DFT results

Q: What does PBEsol give for B2 RhAl [Pm-3m]?
A: The incompressibility is 213 GPa.

Q: What does PET-OMat-S (machine-learned potential) give for orthorhombic Co4GaGe3 [Pmc2_1]?
A: The incompressibility is 142 GPa.